Calculated properties

Ag2Cu7 [I4/mmm]
functional: vdW-DF3-opt1
remark: doubtful: it includes the strain energy of another functional's geometry
formation energy from the elements: 0.0 eV per atom

Sc3GaO [Cmcm]
functional: DFT-LDA
remark: doubtful: it includes the strain energy of another functional's geometry
formation energy from the elements: -1.8 eV per atom